Computed values

solid Fe(C17H23)2 (C17H23 has SMILES CC(C)(C)c1c[c-](C(C)(C)C)c2ccccc12), molecular crystal in the P21/c structure, primitive cell of 4 formula units / rev-vdW-DF2 / Fe-C bond length (avg.): 2.099 Å / closest approach of carbon and hydrogen atoms in different molecules: 2.65 Å / min. intermol. H-H dist.: 2.14 Å / min. intermol. C-C dist.: 3.51 Å